Computed values

free-standing SnO₂ in the rutile structure (P42/mnm, (110) slab, thickness = 6 cation layers), p(2×1), clean surfaces, 2 substitutional In at Sn sites with 1 O vacancy per 43 Å² cell, dopants in the surface cation layer by PBEsol on r2SCAN+rVV10 geometries (remark: the same calculation in r2SCAN+rVV10 missed its lab check) => segregation energy from the film's middle (negative if favorable) -1.038 eV per In
freestanding GaN thin film with (0001) orientation and 7 cation layers derived from the wurtzite structure (P63mc), 2×2 surface cell, positive face with 3 OH⁻ added, negative face with 3 H⁺ added, 1 In replacing Ga per 35 Å² cell, located in the negative face's outermost cation layer by r2SCAN on r2SCAN+rVV10 geometries (remark: the same calculation in r2SCAN+rVV10 missed its lab check) => segregation energy from the film's middle (negative if favorable) 0.018 eV per In